harmonic transition-state theory on rev-vdW-DF2 run on the reaction CH2CC* → CHCC* + H* on Al-terminated D023-ZrAl3(110) (remark: this method missed its lab check on barriers) finished: log10 of the forward rate constant in s⁻¹ (200 °C) = 1.0, log10 of the forward rate constant in s⁻¹ (300 °C) = 3.1, log10 of the forward rate constant in s⁻¹ (400 °C) = 4.7
r²SCAN on r²SCAN+rVV10 geometries run on amorphous-phase Si2N2O, reaction Si-N + CH3OH → Si-OCH3 + H-N of one molecule with one Si-N bond, one 1.73 Å Si-N bond singled out for a low TS, attacked Si center bearing 1 O and 3 N, outgoing N attached to 3 Si with its other bonds 93° and 156° from the one that breaks (remark: the same calculation in r2SCAN+rVV10 missed its lab check on reaction energies; a learned potential made the glass; the attacked bond doesn't fully break) finished: reaction energy (from the free gas and the empty glass, negative if favourable) = 0.50 eV
r²SCAN with semicore states run on amorphous In-Zn oxide (In:Zn = 2:1), Zn atom (bonded to 5 O at 1.88 to 2.29 Å), defect-free, quenched sample 8 (remark: such values missed their lab check; a learned potential made the glass) finished: quadrupole coupling C_Q of ⁶⁷Zn = -20.7 MHz
r²SCAN-D4/SMD//B3LYP-D4 with no outer waters run on aqueous conversion of [Ce(HO2)(O2)(H2O)5]⁺ (roughly capped square antiprismatic, singlet, ligand bound by 3 O and 1 OH, protonated at coordinated O) to [Ce(HO2)(O2)(H2O)3]⁺ (capped trigonal prismatic, singlet, ligand bound by 3 O and 1 OH, protonated at coordinated O), balanced by liquid water; ligand, in any protonation state: peroxide (remark: not checked against measurements) finished: standard Gibbs energy change at 25 °C = 7.9 kJ/mol